Calculated properties

Y3GaSe2 (space group Immm), (010) slab, slab thickness = 11.5 Å
functional: HSE06 hybrid DFT
work function φ: 3.4 eV

Ca2AlTaO6 (space group P21/c), F substituting for O (site 1 of 3), 1 in 24
functional: r²SCAN+D3(BJ)
net spin magnetic moment per cell: 1 μ_B
highest spin moment of any atom: 0.393 μ_B

Hf3S5Te (space group P31m)
functional: r²SCAN+D3(BJ)
hole effective mass (harmonic mean over directions): 0.459 m0

Ga12Sn3Sb6TeS2 (space group Fmm2)
functional: DFT (PBEsol)
compression modulus: 47 GPa

CaY2ZrP4 (space group P2/m), neutral Y monovacancy (VY) (site 1 of 2), 32-atom cell, chemical potentials of the pure elements
functional: DFT-LDA
remark: doubtful: it includes the strain energy of another functional's geometry
E_f: 6.7 eV

chalcopyrite ZnGeAs2 (space group I-42d), Na substituting for Ge, 12.5% Na
functional: HSE06 hybrid DFT
calculated widest DOS gap near the Fermi level EF: 0.397 eV
calculated gap between the highest occupied and lowest unoccupied levels: 0.000 eV
measured: undoped ZnGeAs2 (I-42d): band gap 1.16 eV (thermal gap, extrapolated to 0 K, conductivity)

La2Fe3 (space group P-3m1), (10-10) slab, slab thickness = 3.5 Å
functional: MS-PBEl
average DOS within approximately ±0.2 eV of the Fermi level: 0.418 states/eV per atom
spin polarisation near the Fermi level: -10.53 %
highest spin moment of any atom: 2.315 μ_B

In2GaAl3Sb6 (space group P3m1), neutral In monovacancy (VIn) (site 2 of 2), 36-atom cell, chemical potentials of the pure elements
functional: r2SCAN meta-GGA
remark: doubtful
E_f: 2.4 eV

TlMo2O2Cl7 (space group Pmmn), neutral Cl monovacancy (VCl) (site 2 of 3), supercell size: 24 atoms
functional: r²SCAN+rVV10
average outward relaxation of the first-neighbor shell around the defect: 0.051 Å
greatest distance moved by any host atom: 2.658 Å

TaSe4 (space group C2/c)
functional: OFR2
average DOS within approximately ±0.4 eV of the Fermi level: 0.270 states/eV per atom

VW2GeSi5 (space group Fmm2), (100) slab, slab thickness = 6.8 Å
functional: HISS
average DOS within approximately ±0.2 eV of the Fermi level: 0.205 states/eV per atom
spin polarisation near the Fermi level: -52.74 %
highest spin moment of any atom: 2.164 μ_B

BaCdO2 (space group Pnma), (001) slab, slab thickness = 17.9 Å
functional: HSE06 hybrid DFT
calculated Eg^dir: 2.562 eV

Cs2K2CdP2 (space group R-3m)
functional: r2SCAN meta-GGA
elastic constant C33: 35.00 GPa
elastic constant C44: 4.27 GPa
Poisson's ratio (Hill): 0.320
polycrystalline P-wave velocity: 2.842 km/s
polycrystalline transverse sound velocity: 1.463 km/s
Debye characteristic temperature from elastic data: 141.3 K

IrCo9 (space group P-6m2), Ni substituting for Co (NiCo) (site 4 of 5), Ni doping level: 2.78%
functional: DFT (PBEsol)
average DOS within approximately ±0.4 eV of the Fermi level: 1.050 states/eV per atom
spin polarisation near the Fermi level: -32.68 %
net spin magnetic moment per cell: 56.78 μ_B
highest spin moment of any atom: 1.670 μ_B

CoTeS, Se substituting for S (SeS) in a sheet, substituted fraction x = 1/12
functional: r²SCAN-L
remark: doubtful: it includes the strain energy of another functional's geometry
ΔE_sub: 0.1 eV

BaCaAg2Zn2 (space group P-3m1), (11-20) slab, slab thickness = 9.3 Å
functional: r2SCAN meta-GGA
average DOS within approximately ±0.2 eV of the Fermi level: 0.582 states/eV per atom

Ga4AlP3Sb2 (space group Cm), neutral P on the Ga site (PGa) (site 2 of 4), 30-atom cell, chemical potentials of the pure elements
functional: r²SCAN+D3(BJ)+SOC
E_f: 2.2 eV

Cu3Au-type TaIr3, Cd substituting for Ta (CdTa), substituted fraction x = 1/8
functional: DFT (PBEsol)
average DOS within approximately ±0.4 eV of the Fermi level: 0.534 states/eV per atom

HfTaNb (space group P3m1), Ti substituting for Nb (TiNb), substituted fraction x = 1/9
functional: HSE06 hybrid DFT
ΔE_sub: 0.0 eV

BaMnPtO6 (space group P312)
functional: r2SCAN meta-GGA
highest spin moment of any atom: 2.391 μ_B

Nb2W2S7Te (space group P1), neutral S monovacancy (VS) (site 1 of 7), 24-atom cell, chemical potentials of the pure elements
functional: r²SCAN+SOC
remark: doubtful: it includes the strain energy of another functional's geometry
E_f: 2.7 eV

Sn2Mo2S7Te (space group Cm), Se substituting for S (SeS) (site 4 of 5), substituted fraction x = 1/28
functional: DFT (PBEsol)
ΔE_sub: 0.3 eV

Ba2CaWO6 (space group Fm-3m)
functional: HSE06 hybrid DFT
formation energy from the elements: -2.9 eV per atom

TlInSe (space group C2/m), (100) slab, slab thickness = 10.8 Å
functional: HSE06 hybrid DFT
calculated Eg^dir: 0.847 eV